Calculated properties

When an O atom (bonded to 2 In and 1 Ga; 3.76 Å from the defect) at an O vacancy holding one H (charge -1; as H on metal; the missing O was bonded to 2 In and 1 Ga; nearest metals In at 1.9 Å, Ga at 1.9 Å, In at 2.1 Å, Zn at 3.9 Å and Zn at 3.9 Å) in InGaZnO4 (amorphous, low density, 5.53 g/cm³) is calculated with r²SCAN (remark: not checked against measurements; a learned potential made the glass; metals trap two of the electrons, and in HSE06 such forms are almost never as stable as charge +1; without the cell's charged background, about 0.2 eV higher per unit of positive charge; with the core hole its sign may differ), the initial-state contribution to the O 1s binding energy shift from the average over O atoms in the defect-free film is -0.25 eV and the initial-state oxygen 1s core-electron binding energy minus that of the same atom without the defect is -0.34 eV.